With r2SCAN, we obtain for a (112̄0)-oriented surface of Cd₅SSe₃Te [R3m, No. 160] (film thickness 6.5 Å) an ionization energy of 5.81 eV.